First-principles data

- Ba5IrO8 [P-1], (001) surface, on: anion: r2SCAN meta-GGA energy of adsorption Ead of H bound to an anion -1.66 eV
- Mo7Mg3O24 [R3, rhombohedral], (10-17) surface plane, on: anion: r²SCAN+U energy of adsorption Ead of H bound to an anion -1.63 eV